[GGA-PBE] InGa2Al3P6 in Pm (remark: doubtful): average electron effective mass = 0.41 m₀
[optB86b-vdW] orthorhombic Ca2GeO6Zr in Amm2: average electron effective mass = 0.44 m₀
[GGA-PBEsol] tetragonal Cu6Se8TaV in P-4m2, -1% biaxial strain parallel to (001): average electron effective mass = 1.27 m₀
[GLLB-SC] zinc-blende AlN, (111) in-plane biaxial strain of +2%, no out-of-plane cell relaxation: average electron effective mass = 0.29 m₀